First-principles data

| crystal | space group | system | theory | remark | result |
|---|---|---|---|---|---|
| Ba4Mg2RhCu | P-6m2 | Au substituting for Cu, 1 in 4 | HSE | - | density of states within about 0.4 eV of the Fermi level 0.699 states/eV per atom |
| TaSn4S6Se4 | P3m1 | P substituting for S (site 6 of 6), 1 in 18 | rVV10 | - | density of states within about 0.4 eV of the Fermi level 0.339 states/eV per atom |
| Sr2Pt4NiSi3 | P-4m2 | neutral Si vacancy (4-fold site), 30-atom cell | HISS | - | density of states within about 0.4 eV of the Fermi level 0.397 states/eV per atom |
| antiperovskite La3AlN | Pm-3m | - | GGA-PBEsol | - | density of states within about 0.4 eV of the Fermi level 0.599 states/eV per atom |
| Al2CV3 | P4132, no. 213 | Cd on the Al site, 1 in every 8 substituted | r²SCAN | - | density of states within about 0.4 eV of the Fermi level 0.484 states/eV per atom |
| L12 Ni3Ge | Pm-3m | - | mBEEF | - | density of states within about 0.4 eV of the Fermi level 0.628 states/eV per atom |
| Pd3S | Cmcm, no. 63 | P on the S site, 6.25% P substitution | HSEsol | - | density of states within about 0.4 eV of the Fermi level 0.307 states/eV per atom |
| Au5Sn | R32 | Ti substituting for Au (next to 9 Au and 3 Sn), 1 in 20 | GGA-PBEsol | - | density of states within about 0.4 eV of the Fermi level 0.410 states/eV per atom |
| W2Mo13 | P-1 | neutral W vacancy, 30-atom cell | OFR2 | - | density of states within about 0.4 eV of the Fermi level 0.648 states/eV per atom |
| RuWO5 | Amm2 | Se substituting for O (next to 2 Ru and 1 W), 1 in 20 | optB88-vdW | doubtful: the cells may differ in a second way, such as a distortion that only some of them made, so their differences needn't come from the stated change | density of states within about 0.4 eV of the Fermi level 0.255 states/eV per atom |
| C4NbSi2Ti | P3m1, no. 156 | - | HSE | - | density of states within about 0.4 eV of the Fermi level 0.212 states/eV per atom |
| Ir7Pt | Fm-3m | neutral Ir-on-Pt antisite, 32-atom cell | GGA-PBEsol | - | density of states within about 0.4 eV of the Fermi level 1.000 states/eV per atom |
| CrRh2Sb | I4/mmm, no. 139 | Mo on the Cr site, 1 in every 8 substituted | GGA-PBEsol | - | density of states within about 0.4 eV of the Fermi level 0.676 states/eV per atom; spin polarisation near the Fermi level 7.95 %; net spin moment of the cell 1.14 μB; largest spin moment on one atom 3.015 μB |
| N5NbZr4 | R-3m, no. 166 | neutral C interstitial, 30-site supercell | WC | - | density of states within about 0.4 eV of the Fermi level 0.303 states/eV per atom |
| NTaTi3 | Pm-3m, no. 221 | S on the N site, 1 in every 8 substituted | r²SCAN | - | density of states within about 0.4 eV of the Fermi level 0.594 states/eV per atom |
| CrTe8Ti3 | R-3m, no. 166 | neutral vacancy on the Te sublattice (next to 1 Cr and 2 Ti), 24-site supercell | rVV10 | - | density of states within about 0.4 eV of the Fermi level 0.530 states/eV per atom; spin polarisation near the Fermi level 19.62 %; net spin moment of the cell 6.577 μB; largest spin moment on one atom 3.166 μB |